Computed values

With WC, we obtain for ordered Mg0.5Cd0.5SnP2 (space group #82) (remark: doubtful: it includes the strain energy of another functional's geometry) a formation enthalpy of -0.21 eV per atom.